r2SCAN meta-GGA run on Zn segregating to the (21-31) twin boundary of hexagonal close-packed Ru, solute swapped for a Ru atom 2.2 Å from the plane of the boundary, one per 0.93 nm² of boundary area (remark: this method missed its lab check) finished: segregation energy ΔE_seg from a bulk Ru substitutional site (negative if bound) = -0.53 eV